Calculated properties

Task: estimate the r²SCAN result for Zn3Cu2Y (P6/mmm).
Answer: NN Cu–Zn separation 2.54 Å and NN Y–Cu separation 2.95 Å

Q: What does r²SCAN give for Be4H7Cl (Pmn21)?
A: The NN Be–H separation is 1.42 Å and the NN Be–Cl separation is 2.02 Å.

Task: estimate the r²SCAN result for ordered Mg0.5Zn0.5Zr2 (P4/mmm).
Answer: NN Zr–Zn separation 2.90 Å, shortest Zr–Zr bond length 3.15 Å and shortest Mg–Mg bond length 3.21 Å

Task: estimate the r²SCAN result for ZnCm2(SO4)2(TeO3)2 (P-1).
Answer: NN S–O separation 1.47 Å, NN Te–O separation 1.88 Å, NN Zn–O separation 2.03 Å and nearest-neighbour distance d(Cm–O) 2.35 Å

Task: estimate the r²SCAN result for In7Cu5Mg (Imm2).
Answer: shortest Cu–Cu bond length 2.58 Å, NN Cu–In separation 2.72 Å and NN Mg–In separation 2.80 Å

Q: What does r²SCAN give for YMgIr4 (F-43m)?
A: The shortest Ir–Ir bond length is 2.62 Å, the NN Mg–Ir separation is 3.08 Å and the NN Y–Ir separation is 3.08 Å.

Q: What does r²SCAN give for Hg2Ni2Gd3 (Cmmm)?
A: The shortest Ni–Ni bond length is 2.35 Å, the NN Gd–Ni separation is 2.83 Å, the NN Ni–Hg separation is 2.86 Å and the NN Gd–Hg separation is 3.26 Å.

Q: What does r²SCAN give for Mo4Ta3Ti2 (P-3m1)?
A: The NN Ta–Mo separation is 2.63 Å, the shortest Mo–Mo bond length is 2.64 Å and the NN Ti–Mo separation is 2.67 Å.